{"compound": "4H-silicon carbide", "system": "complex formed by a vacant Si site and a substitutional Ti impurity at the Si site, 4H polytype, q = -2, S = 1, h and k sites of the Si sublattice, near-Cs symmetry", "method": "DD-PBE0 on HSE06 geometries", "total spin population on the C atoms [electrons]": 1.90, "total spin population on the Si atoms [electrons]": 0.10, "total spin population on the Ti atoms [electrons]": 0.00}